zincblende boron nitride, O at the N position, charge 0, spin 1/2, about Td symmetry, nucleus: B with 3 N at 1.53 Å and 1 O at 1.65 Å, with the most spin, mean of 4 alike by r²SCAN on HSE06 geometries (remark: this charge is never the stable one; may not be the lowest state of this charge; not fully relaxed; the cell is far too small for this state) => ¹¹B nuclear quadrupole coupling eQV_zz/h 2.16 MHz, net unpaired spin inside the atomic Voronoi polyhedron 0.036 electrons